Calculated properties

With rev-vdW-DF2, we obtain for a 3-atom In cluster on α-cristobalite SiO2(101) with 4.9 single silanols per nm² (lowest form found, unreacted with the surface) (remark: the same calculation in r2SCAN+rVV10 missed its lab check; may include a change of the surface itself) a binding energy per atom against isolated adatoms (positive if bound) of 0.58 eV, an energy to detach one atom as an isolated adatom of 0.99 eV and a binding energy per atom against free atoms (positive if bound) of 1.19 eV.
Calculations on N_Si in TaSi₂(101̄2) (Si termination, depth 1.9 Å) (relaxed N position: off-site) with BEEF-vdW on rescaled rev-vdW-DF2 geometries (remark: the same calculation in rev-vdW-DF2 missed its lab check on pure metals) yield a substitution energy (N taken from gaseous NH3 minus 3/2 H2, Si returned to solid Si) of 2.26 eV and a segregation energy (from the like site 4.2 Å deep, negative if this site is favored) of -0.95 eV.
With r²SCAN+rVV10, we obtain for the band of the antisymmetric deformation of CH3 bonded to Si (mixed with the antisymmetric deformation of CH3 bonded to Al and Si; 4 modes per cell) at the reacting site after the step SiMe3(NMe2) → SiMe3* + NMe2* on bare AlN(10-10) (lateral cell size 0.9 nm²) (remark: not checked against measurements; the product may have lower forms) an infrared intensity (per cell, field normal to the surface) of 2.2 km/mol.
Calculations on an isolated system of one neutral bromine atom and one neutral mercury atom (stationary Hg atom bombarded by Br at the stated lab energy, classical treatment, repulsive wall only, lowest state found) with scalar-relativistic r²SCAN (remark: not checked against measurements) yield a nuclear stopping cross section (at 140 eV) of 290 eV Å², a nuclear stopping cross section (at 420 eV) of 567 eV Å², a nuclear stopping cross section (at 1398 eV) of 1080 eV Å² and a nuclear stopping cross section (at 4195 eV) of 1780 eV Å².